SiH3F [P21/c] by rVV10 → volume 12.5 Å³ per atom
α-B2O3, initial structure: P3121 by MACE-MPA-0 (machine-learned potential) → formation energy -2.54 eV per atom [observed: formation enthalpy -2.6383 eV/atom (α (hexagonal), single crystal)]
F5 H2 N1 Te1 [P2_1], 1.5 GPa by HSE06+D3(BJ) → calculated band gap 4.05 eV
CeSn [P63/mmc] by PBEsol+SOC → density of states within about 0.2 eV of the Fermi level 4.346 states/eV per atom, energy relative to the I41/amd structure 325.8 meV/atom
Cl5 Cs2 In1 [P4/mmm] by hybrid DFT (HSE06) → density 3.109 g/cm³, mean distance to the nearest neighbour 2.815 Å, lattice constant a 7.564 Å, lattice constant c 5.208 Å, mean distance from the Cl site to its first shell of neighbours 2.527 Å
B3 Ca5 F1 O9 [Cm], sheared by +4.5% between the [100] and [010] axes by PET-OMat-S (machine-learned potential) → energy relative to the unstrained cell 3.962 meV/atom, shear stress 2.155 GPa
B2 Cd1 O4 [I4/m] by DFT-PBEsol → elastic constant C13 -3.38 GPa, elastic constant C33 381.2 GPa, elastic constant C44 23.94 GPa, Poisson's ratio (Hill average) 0.172, longitudinal speed of sound in a polycrystal 4.885 km/s, transverse speed of sound in a polycrystal 3.075 km/s
Sn1 Sr2 [Pnma] by HSE06@PBE → calculated smallest direct gap 0.629 eV